Computed values

Mg3Ag4Ga (space group Immm) | DFT (r2SCAN) | ε″ (interband, 3 eV) 6.3 | ε″ (interband, 5 eV) 2.6